Calculated properties

atomic H adsorbed on Al/Co-terminated CoAl(110) precovered with 6.6 CO per nm² (cell cross-section 0.91 nm^2) was studied in rev-vdW-DF2, where its d(H_ads–Co_surf), shortest equals 1.56 angstrom.
MoO2Br2* dissociation into MoOBr2* and O* on Si-terminated Mo3Si(110) with 7.4 preadsorbed Cl atoms per nm² (cell cross-section 1.35 nm^2) was studied in harmonic transition-state theory on rev-vdW-DF2 (remark: this method missed its lab check on clean surfaces' barriers; the saddle has no imaginary mode on a rigid slab; the layer rearranges into a higher form than its reference, and a lower one may exist; may be too fast, as any rise to the separated fragments isn't counted), where its log10 of the reactive sticking coefficient at 300 °C, neglecting site blocking by the layer equals -0.9.
Within DFT-r2SCAN, an O atom (bonded to 1 Ga and 3 Zn; 3.67 Å from the defect) at interstitial H (charge -1; as a hydroxyl; nearest metals Zn at 2.4 Å, Zn at 2.5 Å, Zn at 2.6 Å, Zn at 2.6 Å and Ga at 3.2 Å) in amorphous Ga-Zn mixed oxide with a molar Ga-to-Zn ratio of 1:2 (remark: not checked against measurements; a learned potential made the glass; metals trap two of the electrons, and in HSE06 such forms are almost never as stable as charge +1; includes a lasting rearrangement of the glass; without the cell's charged background, about 0.2 eV higher per unit of positive charge; with the core hole its sign may differ) is found to have an initial-state contribution to the O 1s binding energy shift from the average over O atoms in the defect-free film of 0.44 eV and an initial-state O 1s core-level binding energy shift relative to the same atom in the defect-free structure of -0.22 eV.
Within r2SCAN ΔSCF on r2SCAN+rVV10 geometries, a surface Si atom (bonded to F and 3 Si, and to N of the adsorbate; 1.2 Å below the adsorbate-free surface's top heavy atom) beside intact adsorbed Zr(NMe2)4 on (2×1)-reconstructed Si(100) surface with each dimer atom capped by one F (coverage = 0.85/nm2) (remark: its lab check passed, but had no case like this; at best metastable, as a reacted form is lower) is found to have a binding energy Eb of the silicon 2p3/2 level with respect to the vacuum level of the surface without adsorbates (calibrated to one measured line) of 106.69 eV, a Si 2p3/2 core-level shift with respect to the substrate line of 1.15 eV, a Si 2p3/2 BE shift from the substrate line (initial-state part only) of 0.87 eV and a screening component of the substrate-referenced silicon 2p3/2 binding-energy shift of 0.28 eV.
gaseous VCl3(NiPr2) (name: trichloro(diisopropylamido)vanadium) was studied in G0W0@ωB97X-D3(BJ)//ωB97X-D3(BJ) (remark: not checked against measurements), where its IE of occupied level 13, numbered from the top with degenerate levels merged equals 12.7 eV, its IE of occupied level 14, numbered from the top with degenerate levels merged equals 12.8 eV, its IE of occupied level 15, numbered from the top with degenerate levels merged equals 13.0 eV, its IE of occupied level 16, numbered from the top with degenerate levels merged equals 13.3 eV, its IE of occupied level 17, numbered from the top with degenerate levels merged equals 13.3 eV and its IE of occupied level 18, numbered from the top with degenerate levels merged equals 13.4 eV.
Within ωB97M-V/SMD//B3LYP-D4, the first transition state in the aqueous cleavage of the Si-N bond of Si(NH2)F2-N(SiH3)2 (a cluster model of silicon nitride) by F⁻ with NH4⁺ (3 further explicit waters, etchant at 1 mol/L, its parts already together, associative path; at this point: Si-F forms) (remark: the vibrations don't confirm a saddle) is found to have a Si-N WBO (bond to leaving group) of 0.80, an IAO charge on the central Si atom of 1.95 e and an IAO-derived partial atomic charge on the N being displaced of -1.34 e.
Within r2SCAN+rVV10//rev-vdW-DF2, ZnCl on Zn-precovered Ru(0001) (15.7 Zn/nm²) (cell cross-section 1.02 nm^2) (remark: the same calculation in rev-vdW-DF2 missed its lab check on clean surfaces) is found to have a formation energy (reference species: Zn(s), HCl(g), H2(g)) of -0.94 eV.
gaseous GaMe2(NCO) (name: (isocyanato)dimethylgallium) was studied in binary-encounter-Bethe (BEB) theory on G0W0 levels//ωB97X-D3(BJ) (remark: this method missed its lab check), where its σ_max (total electron-impact ionization) equals 14.0 Å².
Within r2SCAN with semicore states, an O atom (bonded to 3 Ga at 1.89 to 1.91 Å) in amorphous In-Ga mixed oxide with a molar In-to-Ga ratio of 1:5 (quenched structure 3, no defects) (remark: such values missed their lab check; a learned potential made the glass) is found to have a ¹⁷O C_Q of 5.09 MHz.
Mg at the Σ3 (111)[1-10] STGB in bcc W (dopant on W site, 1.44 dopant atoms/nm²) was studied in PBEsol + Landauer transport (remark: the same calculation in r2SCAN missed its lab check on pure metals' clean boundaries; may not be converged), where its segregation-induced change in GB specific resistance equals -0.070 fΩ m², its ASR (area-specific resistance) equals 1.34 fΩ m², its average reflection probability R equals 55.5 % and its G/A (Landauer) equals 0.4136 ×10¹⁵ S/m².
An ordered monolayer of the alcohol C10H5F17O (R-OH → RO* + ½ H2, R = 1H,1H,2H,2H-perfluorodecyl) on pristine Cu(100) (packing density 2.63 molecules/nm², 1 per supercell) was studied in rev-vdW-DF2 (remark: not checked against measurements), where its ΔE_rxn per molecule (vs uncoated surface + gas, negative if favourable) equals -1.05 eV, its areal reaction energy ΔE/A (uncoated surface and gas as reference, ΔE < 0 favorable) equals -2.7 eV/nm² and its work function of the unfunctionalized surface equals 4.81 eV.
an isolated Sn adatom at the A step of stepped Os(0001) (square microfacet) was studied in transition-state theory on r2SCAN+rVV10 (remark: this method missed its lab check on barriers; only a scale, as the barrier is under 3 kT), where its Γ_hop per path for step descent at 25 °C equals 8.4e+10 s⁻¹, its Γ_hop per path for step descent at 100 °C equals 1.4e+11 s⁻¹, its Γ_hop per path for step descent at 250 °C equals 2.5e+11 s⁻¹ and its Γ_hop per path for step descent at 400 °C equals 3.4e+11 s⁻¹.
Within r2SCAN+rVV10, the ligand transfer F* + Ga(NMe2)3 → NMe2* + GaF(NMe2)2, which hands NMe2 to a top Al atom (originally bonded to 3 O and 3 F) on fluorinated α-Al2O3(0001) with 15.3 F/nm² (1.37 nm^2 surface supercell) is found to have a ΔZPE_ads (before reaction) of 0 eV.
The reaction Ga-O + CH3OH → Ga-OCH3 + H-O of one molecule with one Ga-O bond in vitreous InGaZnO4 (single representative site, bond length 2.01 Å, nearest neighbors 5 O for the attacked Ga and 2 Ga and 2 Zn for the leaving O, whose other bonds lie at 89°, 106° and 126° to the breaking bond) was studied in r2SCAN+rVV10 (remark: a learned potential made the glass; other bonds change too; the molecule falls apart with no barrier; includes a lasting rearrangement of the glass), where its ΔZPE of reaction (vs. free molecule + bare glass) equals 0.08 eV.
Within r2SCAN+rVV10, a gain peak (mostly the symmetric C-H stretch of CH3 bonded to C) in the infrared difference spectrum (after less before, reacting groups only, field normal to the surface, 20 cm-1 line width) of the step O-SiMe3* + AlMe2(OiPr) → O-AlMe(OiPr)* + SiMe4 (earlier: SiMe3(NMe2) binds at O-H and loses NMe2 as HNMe2) on α-cristobalite SiO2(101) with 4.9 single silanols per nm² (1.6 nm² cell) (remark: such values missed their lab check in r2SCAN+rVV10; the product may have lower forms) is found to have a band position (harmonic approximation) of 3012 1/cm.
O diffusion along the Σ11 (332)[1-10] symmetric tilt grain boundary in bcc Mo was studied in DFT-r2SCAN (remark: this method missed its lab check; the path in the bulk is nearly flat, and its top is unsure), where its minimum activation energy over directions, referenced to bulk diffusion equals 1.26 eV and its activation energy in the easiest direction minus the bulk value, plus the segregation energy equals -1.33 eV.
atomic H on the Si-terminated C49-TiSi2(021) surface (axes a < c < b, the most weakly bound atom of an adsorbed layer of 9.8 H atoms/nm² (8 per cell), with the others left on the surface, most stable site) was studied in rev-vdW-DF2 (remark: the real surface would probably be partly covered by its own adatoms), where its perpendicular height of hydrogen measured from the outermost atoms of the clean surface equals 0.38 angstrom, its distance between H and the closest Si atom equals 1.64 angstrom, its distance between H and the closest Ti atom equals 2.02 angstrom, its shortest distance from this hydrogen atom to another hydrogen atom of the layer equals 2.36 angstrom and its Bader charge on H equals -0.63 e.
Within DFT-HSE06, Si on B's site next to interstitial H in BN (space group F-43m) (charge +1, spin 1/2, about C3v symmetry, nucleus: N with 3 B at 1.56 to 1.59 Å and 1 Si at 1.70 Å, 1.97 Å from the atom with the most spin, mean of 3 alike) (remark: this charge is never the stable one) is found to have an integrated p spin density inside the atomic PAW sphere of 0.037 electrons.
Within a collision-limit estimate on r2SCAN-D4//PBE0-D3(BJ), the gas-phase reaction Hf(SiH3)4 → Hf(SiH3)3 + SiH3 (remark: not checked against measurements) is found to have a log10 of an upper bound on the high-pressure rate constant in s⁻¹ at 400 °C of -0.1.
The band of the Si-N stretch of NH2 bonded to Si (2 modes per cell) at the reacting site before the step N-H* + SiMe2(NMe2)2 → N-SiMe2(NMe2)* + HNMe2 on β-Si3N4(0001) surface terminated with 6.0 NH2 and 6.0 NH per nm² (supercell cross-section 1.5 nm²) was studied in r2SCAN+rVV10 (remark: such values missed their lab check in r2SCAN+rVV10), where its harmonic vibrational frequency of the band's lowest mode equals 834 1/cm, its harmonic vibrational frequency of the band's highest mode equals 842 1/cm, its harmonic vibrational frequency for an electric field normal to the surface equals 842 1/cm and its ν̃_harm for in-plane polarised light equals 835 1/cm.
an adsorbed Mo monomer at a type-B step (triangular microfacet) on Re(0001) was studied in transition-state theory on RPBE with r2SCAN+rVV10's prefactor (remark: the same calculation in r2SCAN+rVV10 missed its lab check on barriers), where its rate constant k(25 °C) per path for hops along the step's lower edge equals 5.1e+07 s⁻¹, its rate constant k(100 °C) per path for hops along the step's lower edge equals 4.4e+08 s⁻¹, its rate constant k(250 °C) per path for hops along the step's lower edge equals 5e+09 s⁻¹ and its rate constant k(400 °C) per path for hops along the step's lower edge equals 1.9e+10 s⁻¹.
Within HSE06 on r2SCAN geometries, an In atom (bonded to 6 O; 1.81 Å from the defect) at an O vacancy (charge +2; the missing O was bonded to 2 In and 2 Ga; nearest metals In at 1.8 Å, Ga at 2.1 Å, In at 2.2 Å, Ga at 2.6 Å and Ga at 3.4 Å) in amorphous In-Ga mixed oxide with a molar In-to-Ga ratio of 2:1 (remark: such values missed their lab check, which had only other elements; a learned potential made the glass; includes a lasting rearrangement of the glass) is found to have a C_Q(¹¹⁵In) of 165 MHz.
Ba-deficient perovskite BaZrO3 with 1 Ba-site vacancy and 2 Ba-site Nd per 8 f.u. (zero-stress geometry, most favorable configuration found, SG Pmm2) was studied in r2SCAN+rVV10 (remark: not checked against measurements; 4f levels left out), where its relative contribution of O orbitals to the VB edge equals 0.97, its Zr character of the CBM equals 0.83, its O character of the CBM equals 0.09 and its Ba character of the CBM equals 0.05.
The band of the S-H stretch of hydrogen-bonded SH2 bonded to Zn (the higher in wavenumber of 2 such; one mode per cell) at the reacting site before the step S-H* + MoO2Cl2 → S-MoO2Cl* + HCl on zinc-blende ZnS(110), with one H2S for each top Zn, a third of them split into SH and H (1.2 nm² cell) was studied in DFT-PBEsol, where its average length of the bonds undergoing the stretching vibration equals 1.404 angstrom.
Within r2SCAN with a full core hole, a hydroxyl's O at interstitial H (charge +1) in amorphous 3:2:1 indium-gallium-zinc oxide (remark: such values missed their lab check; a learned potential made the glass; some sites include a lasting rearrangement of the glass) is found to have an average defect-induced shift in the oxygen K-edge absorption onset over 32 sites, each referenced to the same atom without the defect of 1.76 eV, a shift of the O K-edge absorption threshold with respect to the same atom in the absence of the defect, minimum across 32 sites of 0.71 eV, a maximum signed shift among 32 sites of the O K-edge NEXAFS onset from that of the same atom in the defect-free cell of 2.34 eV, an O K-edge onset shift std. dev. (1σ, 32 sites) of 0.40 eV, an O K-edge onset shift relative to the same atom without the defect, averaged over the 3 sites bonded to 1 Ga and 1 Zn of 1.67 eV and an edge-onset shift of the O K-edge X-ray absorption, same atom with versus without the defect, mean over 4 sites bonded to 2 In of 1.22 eV.
An O atom (bonded to 1 In and 2 Zn; to 1 In and 3 Zn without the defect; 2.98 Å from the defect) at interstitial H (charge -1; as a hydroxyl; nearest metals Zn at 2.5 Å, Zn at 2.7 Å, In at 2.8 Å, Zn at 2.8 Å and In at 3.1 Å) in amorphous In-Zn mixed oxide with a molar In-to-Zn ratio of 1:2 was studied in DFT-r2SCAN (remark: such values missed their lab check; a learned potential made the glass; it may ionize in a larger cell; metals trap two of the electrons, and in HSE06 such forms are almost never as stable as charge +1; includes a lasting rearrangement of the glass), where its ¹⁷O C_Q equals -1.50 MHz and its EFG tensor asymmetry equals 0.68.
Within r2SCAN+rVV10, a surface Hf atom (bonded to 7 O and H; 3.7 Å below the adsorbate-free surface's top heavy atom) beside intact adsorbed AlHMe2 on amorphous HfO2 with 6.7 OH per nm² (coverage 0.84 per nm²) (remark: one small patch, and a learned potential made the glass) is found to have a minimum bond distance r_min(Hf–O) of 2.08 angstrom, a longest Hf–O bond length of 2.35 angstrom and a Hf-H bond distance of 2.08 angstrom.
decomposition of adsorbed COH to adsorbed OH and adsorbed atomic carbon on Hf/N-terminated HfN(100) was studied in harmonic transition-state theory on r2SCAN+rVV10//rev-vdW-DF2 (remark: the same calculation in rev-vdW-DF2 missed its lab check on barriers), where its log10 k_fwd (s⁻¹) at 200 °C equals 12.5, its log10 k_fwd (s⁻¹) at 300 °C equals 12.6, its log10 k_fwd (s⁻¹) at 400 °C equals 12.6 and its log10 kb (s⁻¹ per site, unit coverages) at 300 °C equals -6.9.
Within HSE06 on r2SCAN geometries, a Zn atom (bonded to 4 O; 3.62 Å from the defect) at an O vacancy holding one H (charge +1; as H on metal; the missing O was bonded to 3 In and 1 Zn; nearest metals In at 2.1 Å, In at 2.2 Å, Zn at 2.6 Å, In at 2.7 Å and Zn at 2.9 Å) in amorphous In-Ga-Zn oxide (In:Ga:Zn = 3:1:1) (remark: such values missed their lab check; a learned potential made the glass) is found to have a ⁶⁷Zn NMR quadrupolar coupling parameter C_Q of 15.0 MHz.
4H-SiC (P63mc) with V on 2.78% of the C sites (1.3×10²¹ cm⁻³) (periodic array of neutral dopants, site beside 4 Si (hexagonal), at the undoped r2SCAN lattice, site symmetry m, no spin-orbit coupling) was studied in LAK on r2SCAN geometries (remark: not checked against measurements; another form is close in energy, and other methods may prefer it), where its theoretical mean position of the third-lowest in-gap impurity band in the majority-spin channel above Ev equals 1.58 eV, its theoretical bottom of the third-lowest majority-spin impurity band in the gap (above the valence band edge) equals 1.32 eV, its theoretical top of the third-lowest majority-spin impurity band in the gap (above the valence band edge) equals 1.72 eV, its filling of the third-lowest majority-spin impurity band in the gap equals 100 %, its share on V of the third-lowest majority-spin impurity band in the gap equals 69 % and its share on V's neighbors of the third-lowest majority-spin impurity band in the gap equals 9 %.
Within ωB97M-V/SMD//B3LYP-D4 with no outer waters, [Mo(H3SiO4)(OH)3(H2O)](aq) (trigonal bipyramidal, triplet, ligand bound by 1 O, protonated at O ×3; ligand, in any protonation state: silicate) is found to have an intrinsic atomic orbital partial charge on molybdenum of 1.72 e, an intrinsic atomic orbital (IAO) charge of the H3SiO4 ligand of -0.57 e, an IAO-derived charge of the aquo ligand of 0.18 e, an IAO group charge averaged over the hydroxide ligands of -0.44 e, an IAO partial charge of the most positively charged hydrogen atom of 0.443 e and an unpaired spin population on the Mo atom of 1.87.
A lattice P atom given an initial recoil energy in GaP (space group F-43m) (14.3 eV PKA bonded to 4 Ga, 144-atom supercell, 0 K, recoil along [0.75 0.4 1], 54° from the direction to a bonded neighbor, impact parameter 1.3 Å relative to the P atom 3.6 Å ahead, single trajectory) was studied in r2SCAN molecular dynamics, where its PKA displacement magnitude Δr(t = 40.03 fs) equals 2.86 angstrom, its PKA displacement magnitude Δr(t = 59.93 fs) equals 3.61 angstrom, its PKA displacement magnitude Δr(t = 89.48 fs) equals 4.32 angstrom, its PKA displacement magnitude Δr(t = 130.52 fs) equals 4.48 angstrom, its PKA displacement magnitude Δr(t = 196.71 fs) equals 4.21 angstrom and its PKA displacement magnitude Δr(t = 290.14 fs) equals 3.98 angstrom.